Compound & System & Method & Cr–N(amine) Wiberg bond index & Chromium–hydroxo Wiberg bond order (WBO) & Smallest WBI between Cr and a coordinated water molecule & Maximum Cr–OH₂ Wiberg bond index \\
\hline
[Cr(C2H8N2)(OH)(H2O)3]2+ in water & octahedral, quartet, ligand bound by 2 amine N; ligand, in any protonation state: ethylenediamine & ωB97M-V/SMD//B3LYP-D4 with no outer waters & 0.41 & 0.67 & 0.25 & 0.29 \\